{"compound": "Te", "space_group": "P3_121", "system": "at 0.5 GPa", "method": "TASK", "calculated direct band gap [eV]": 0.666, "measured": "Te (hexagonal, P3121) at ambient pressure: band gap 0.34 eV"}
{"compound": "Na2Ga2SeTe3", "space_group": "C2", "method": "PBE0+SOC", "calculated direct band gap [eV]": 2.882}
{"compound": "PtS2", "space_group": "P6_3mc", "method": "HSE06", "calculated direct band gap [eV]": 1.904}
{"compound": "Na4BaBi2", "space_group": "R-3m", "method": "GW (G0W0@PBEsol)", "calculated direct band gap [eV]": 0.658}